First-principles data

Formula	Symmetry	Case	Theory	Remark	Result	experiment
Si$_{5}$Ge$_{2}$C	P$\bar{4}$2m	-	GGA-PBE	doubtful: it includes the strain energy of another functional's geometry	Si$_{5}$Ge$_{3}$–Si$_{5}$C$_{3}$ mixing energy (P$\bar{4}$3m endmembers as reference) 138.6 meV atom⁻¹	-
rock salt lithium fluoride	-	S$_{\mathrm{F}}$ center, 1 out of 27	vdW-DF2	-	net spin magnetization integrated over the cell 1 μ_B; largest local magnetic moment (spin contribution) 0.705 μ_B	-
MoAlB MAB phase (001)	Cmcm	thickness t = 4.6 Å	WC	-	work function φ 4.38 eV	-
ordered W$_{0.5}$Mo$_{0.5}$	Imma	neutral V$_{\mathrm{W}}$ center, 36-atom host supercell, W-rich regime	GGA-PBE	-	formation energy E$_{f}$ 3.00 eV	-
hafnium(IV) telluride (HfTe$_{2}$)	P$\bar{3}$m1	free-standing 2D crystal, 3 ML	DFT-LDA	-	density of states within about 0.2 eV of the Fermi energy 0.287 states/eV per atom	-
InGa$_{2}$P$_{3}$ (100)	I$\bar{4}$m2	thickness t = 5.9 Å	DFT-LDA	-	VBM depth below vacuum 5.39 eV	-
Fe$_{3}$NiSi$_{2}$ (010)	Amm2	thickness t = 7.8 Å	r²SCAN	-	net spin moment 1.17 μB per atom	-
HgZnSeTe (11$\bar{2}$0)	P3m1	thickness t = 4.3 Å	LAK	-	conduction band minimum below the vacuum level 3.55 eV	-
cotunnite-type tin dichloride	-	-	GGA-PBE	-	calculated largest energy gap near the Fermi level 3.095 eV; calculated energy gap between occupied and unoccupied states 3.095 eV	band gap 3.9 eV
Nb6PbSi	Pm-3	-	r²SCAN	-	Voigt–Reuss–Hill shear modulus 62.74 GPa; Hill Young's modulus E$_{H}$ 168.2 GPa; Poisson's ratio ν$_{H}$ in the Hill approximation 0.340; polycrystalline longitudinal sound velocity 5.348 km/s; transverse wave speed c$_{T}$ in a polycrystalline solid 2.630 km/s; Debye temperature Θ$_{D}$ from the average sound velocity 334.6 K	-
GaAlNP	P222$_{1}$	-	PET-OMAD-S (machine-learned potential)	-	transverse wave speed c$_{T}$ in a polycrystalline solid 4.035 km/s; Debye temperature Θ$_{D}$ from the average sound velocity 541.2 K	-
ordered In$_{0.75}$Al$_{0.25}$As	R3m	neutral V$_{\mathrm{In}}$ center (site 3 of 3), 32 atoms per supercell, pure elements as reference	GGA-PBE	-	formation energy E$_{f}$ 3.01 eV	-